Simulation summary

formula  case  theory  ECN of Zr  average bond distance of Zr to its bonded neighbors [angstrom]  ECN of O  average bond distance of O to its bonded neighbors [angstrom]  ECN of Se  average bond distance of Se to its bonded neighbors [angstrom]
antipolar orthorhombic (Pbca) ZrO2 with Se on 1.56% of the anion sites  fully relaxed Zr$_{32}$O$_{63}$Se supercell  r2SCAN+rVV10  6.7  2.155  3.4  2.151  3.6  2.548